DFT results

formula & space group & system & method & total magnetic moment change ΔM upon vacancy formation [μ_B] \\
\hline
Sc2V3O8 & P-1 & neutral V vacancy & r2SCAN+U & 3 \\
SrCd$_2$As$_2$ & P$\bar{3}$m1 & neutral $\mathrm{v_{Cd}}$ defect & r2SCAN & 0.00 \\
NiAs$_2$O$_6$ & P$\bar{3}$1m & neutral $\mathrm{v_{O}}$ defect & r2SCAN & 0.00 \\
MgCdSe$_2$ & Pna2$_1$ & neutral $\mathrm{v_{Mg}}$ defect & r2SCAN & 0.00 \\